Calculated properties

Y on Mo's site beside a vacancy of Te in free-standing monolayer 2H-MoTe2 by HSE06 (remark: such sites, shapes and spins missed their lab check) => distance from the Y atom to its nearest neighbour, Te (charge +1) 2.94 Å, Bader charge of the Y atom (charge +1) 1.69 e, distance from the Y atom to its nearest neighbour, Te (charge 0) 2.95 Å, Bader charge of the Y atom (charge 0) 1.68 e, distance from the Y atom to its nearest neighbour, Te (charge -1) 2.94 Å, Bader charge of the Y atom (charge -1) 1.67 e